formula & space group & system & method & remark & result \\
\hline
aqueous [Cd(C$_2$H$_4$NO$_2$)$_2$(H$_2$O)$_2$] complex & - & distorted octahedral, singlet, ligand bound by 2 amine N and 2 carboxyl O; ligand, in any protonation state: glycinate & B3LYP-D4/C-PCM with no outer waters & - & highest vibrational wavenumber in the harmonic approximation 3837 1/cm \\
amorphous Ga-Zn oxide (Ga:Zn = 1:2) & - & O atom (bonded to 2 Ga and 1 Zn; 3.15 Å from the defect) at an O vacancy (charge 0; the missing O was bonded to 1 Ga and 2 Zn; nearest metals Zn at 1.3 Å, Ga at 1.6 Å, Zn at 1.7 Å, Zn at 3.4 Å and Ga at 3.5 Å) & LAK on r²SCAN geometries & such values missed their lab check; a learned potential made the glass & C_Q(¹⁷O) 4.26 MHz \\
amorphous InGaZnO$_4$ with a surface OH density of 6.9 nm⁻² & - & band of the bend of OH bonded to Ga and In (the lower in wavenumber of 2 such; one mode per cell) at the reacting site after the step O-H* + SiH3(NiPr2) → O-SiH3* + HNiPr2, simulation cell of 1.2 nm² & r²SCAN+rVV10 & not checked against measurements; one small patch, and a learned potential made the glass; the product may have lower forms; less sure, as it couples to atoms that were held & infrared intensity per cell for polarization perpendicular to the surface 9.5 km/mol \\
clean monoclinic HfO$_2$($\bar{1}$11) surface & - & Cl atom (in Cl3Zr; bonded to Zr, and to Hf of the surface; one of 2 alike) of the adsorbed product of the step ZrCl4 → ZrCl3* + Cl*, θ = 0.76 nm⁻² & HSE06 ΔSCF on r²SCAN+rVV10 geometries & not checked against measurements; the product may have lower forms & Cl 2p3/2 binding energy shift relative to Cl bonded to Zr in gas-phase ZrCl$_4$ -1.54 eV \\
amorphous indium gallium oxide with an atomic In:Ga ratio of 1:5 & - & In atom (bonded to 5 O at 2.05 to 2.19 Å), undefected host, quenched structure no. 5 & r²SCAN with semicore states & such values missed their lab check, which had only other elements; a learned potential made the glass & indium-115 quadrupolar coupling C_Q 153 MHz \\
clean h-La$_2$O$_3$(0001) surface & - & ordered monolayer of C6H6O (R-OH → RO* + H*, R = phenyl, H* on a surface anion), 2.99 molecules/nm², 2 per cell & rev-vdW-DF2 & this kind of calculation missed its lab check; such tilts were far too large; includes a rearrangement of the surface & mean polar angle of the tail axes w.r.t. the surface normal 35.5 deg \\
threefold-coordinated Ga with a dangling bond, bonded to two Sb and one O, near the interface of Al$_2$O$_3$ on the Ga-terminated GaSb(001) surface & - & 0.2 Å into the GaSb from interface 1, the upper cation-terminated (001) face of GaSb against Al2O3, total charge +1, reaction: Ga-H + H on an anion → bare Ga + H2 & HISS & one path at one site in one model; the reactants have a lower arrangement; not checked against measurements & reactant-state energy relative to the separated neutral dangling bond, H$_2$ gas molecule and hole at the top of the GaSb valence band -0.45 eV \\
CH$_2$ adsorbate on Ru(0001) precovered with acetylacetonate (acac) at an areal density of 2.5 nm⁻² & - & 1.59 nm² cell, acac: acetylacetonate & rev-vdW-DF2 & - & net Bader charge of the adsorbate -0.49 e; work function shift upon adsorption -0.09 eV; largest harmonic frequency of the adsorbed species 2932 1/cm \\
amorphous indium gallium oxide with an atomic In:Ga ratio of 1:2 & - & O atom (bonded to 1 In and 2 Ga; 2.57 Å from the defect) at an O vacancy holding one H (charge -1; as H on metal; the missing O was bonded to 3 Ga; nearest metals Ga at 1.9 Å, Ga at 2.2 Å, Ga at 2.5 Å, Ga at 2.5 Å and Ga at 2.9 Å) & LAK on r²SCAN geometries & such values missed their lab check; a learned potential made the glass; metals trap two of the electrons, and in HSE06 such forms are almost never as stable as charge +1; includes a lasting rearrangement of the glass & C_Q(¹⁷O) 4.11 MHz \\
wurtzite AlN & No. 186 & carbon-magnesium pair (C$_{N}$–Mg$_{Al}$), charge -1, spin 1/2, about C3v symmetry, nucleus: N with 3 Al at 1.84 to 1.86 Å and 1 Mg at 2.01 Å, 3.34 Å from the atom with the most spin, mean of 3 alike & HSE06 & - & net p-electron spin within the atom's projector augmented-wave sphere 0.016 electrons \\
Al–N bond cleavage in Al(OH)F(H$_2$O)-NHAl(OH)$_2$(H$_2$O) (a cluster model of AlN) by OH⁻ in aqueous solution & - & hydrolytic pathway, 1 M etchant, 3 added explicit waters & LC-ωPBE-D3(BJ)/SMD//B3LYP-D4 & this method missed its lab check; the change with temperature is unreliable; the metal has fewer neighbors than in many solids, so may react far more easily than its film; the metal may hold too few waters; ωB97M-V's barriers on metals are below measured ones; forms with a further bridge, which can be much lower, were left out & log₁₀(k$_{TST}$/s⁻¹) per bond (80 °C, [etchant] = 1 M) 5.3 \\
hafnon (HfSiO$_4$) & - & cobalt at the hafnium position (Co$_{Hf}$), q = -1, S = 2, near-C2v point group & DD-PBE0 on HSE06 geometries & - & spin population summed over all Co atoms 3.29 electrons; spin population summed over all Hf atoms 0.00 electrons; spin population summed over all O atoms 0.69 electrons; spin population summed over all Si atoms 0.02 electrons \\
amorphous SiO$_2$ layer on beta-Ga$_2$O$_3$($\bar{2}$01) & - & O atom (bonded to 2 Si at 1.64 to 1.66 Å with an angle of 131°; 5.0 Å from the defect's centre; 1.5 Å into the amorphous SiO2 from the interface) at interstitial H (charge +1; 0.3 Å into the β-Ga2O3 from the interface) in a stack & r²SCAN ΔSCF on HSE06 geometries & atoms' shifts narrowly missed their lab check; one small model of the interface; a lower structure may be missing; includes this model's interface dipole & total O 1s core-level shift referenced to the mean line of defect-free β-Ga$_2$O$_3$ 1.92 eV \\
amorphous indium zinc oxide with an atomic In:Zn ratio of 1:2 & - & In atom (bonded to 6 O at 2.09 to 2.53 Å), undefected host, quenched structure no. 7 & LAK on r²SCAN geometries & such values missed their lab check, which had only other elements; a learned potential made the glass & indium-115 quadrupolar coupling C_Q 360 MHz \\
Cu3Al & Pmmn & interstitial C next to a vacancy of Cu, vacancy on the 4e Cu site, with the a axis shorter than b & r²SCAN + defect scattering theory & not checked against measurements & direction-averaged residual resistivity per atomic percent in the dilute limit 12.9 μΩ cm per at.%; Δρ$_0$,a/c in the dilute limit 10.4 μΩ cm per at.%; Δρ$_0$,b/c in the dilute limit 14.8 μΩ cm per at.%; specific residual resistivity along the c axis (dilute limit) 13.5 μΩ cm per at.% \\
4H-SiC (P63mc) with Mg on 1.56% of the Si sites (7.6×10²⁰ cm⁻³) & - & periodic array of neutral dopants, site beside 4 C (quasi-cubic), at the undoped r2SCAN lattice, a competing form, moved to the site beside 4 C (hexagonal), site symmetry 3m & r²SCAN & not checked against measurements & total energy relative to the favored structure with 3m site symmetry 0.05 eV; mean Mg nearest-neighbour bond length 2.098 angstrom; shortest bond length around Mg 2.094 angstrom; maximum nearest-neighbor (NN) distance d$_{max}$ of Mg 2.109 angstrom; Mg off-center displacement 0.00 angstrom; magnetic moment per dopant atom 2 μ_B \\